Crystal & Symmetry & System & Method & Remark & Energy relative to the FM-initialized state [meV per Mn atom] \\
\hline
CdMnTe$_{2}$ & R3m, rhombohedral & (10$\bar{1}$1)-layered antiferromagnetic order & DFT-PBE & doubtful: it includes the strain energy of another functional's geometry & -56.25 \\
PtMnAs & F$\bar{4}$3m, cubic & (111)-layered antiferromagnetic order & DFT-PBE & doubtful: it includes the strain energy of another functional's geometry & 133.8 \\
Pb$_{2}$Mn$_{2}$Ca & I4/mmm, tetragonal & (001)-layered antiferromagnetic order & LDA (VWN) & doubtful: it includes the strain energy of another functional's geometry & -40.53 \\
C14 ZrMn2 & P63/mmc & spins alternating (11-20) planes & DFT (LDA) & doubtful: it includes the strain energy of another functional's geometry & -3.93 \\
Mn$_{2}$Na$_{2}$PAs & P4mm, tetragonal & (001)-layered antiferromagnetic order & revPBE & doubtful: it includes the strain energy of another functional's geometry & -13.47 \\
antiperovskite GaMn$_{3}$C & Pm$\bar{3}$m, cubic & (111)-layered antiferromagnetic order & BLYP & doubtful: it includes the strain energy of another functional's geometry & -10.02 \\
α-MnSO$_{4}$ & - & (001)-layered antiferromagnetic order & WC & doubtful: it includes the strain energy of another functional's geometry & -23.81 \\
MnBaS$_{3}$ & P6$_{3}$/mmc, hexagonal & NM calculation & DFT-PBE & doubtful & 814.6 \\
Mn2Ta2O7 & Fd-3m & no spin & DFT (LDA) & doubtful: it includes the strain energy of another functional's geometry & 1988 \\
Mn$_{3}$W$_{2}$Si & P6$_{3}$/mmc, hexagonal & NM calculation & DFT (r2SCAN) & doubtful: it includes the strain energy of another functional's geometry & 322.0 \\
LaMnO3 & R-3c & no spin & PBE+U & doubtful: it includes the strain energy of another functional's geometry & 2848 \\
MnRbCsCl$_{4}$ & I4mm, tetragonal & (110)-layered antiferromagnetic order & DFT (r2SCAN) & doubtful: it includes the strain energy of another functional's geometry & -48.55 \\
AlMn$_{2}$Nb & Fm$\bar{3}$m, cubic & NM calculation & r2SCAN+rVV10 & doubtful: it includes the strain energy of another functional's geometry & 350.7 \\
Mn$_{2}$O$_{3}$ & R$\bar{3}$c, rhombohedral & NM calculation & PBE+U & doubtful: it includes the strain energy of another functional's geometry & 1933 \\
antiperovskite Mn3ZnC & Pm-3m & spins alternating (111) planes & LAK & doubtful: it includes the strain energy of another functional's geometry & 288.0 \\
D023 MnPd3 & I4/mmm & no spin & PW91 & doubtful: it includes the strain energy of another functional's geometry & 1618 \\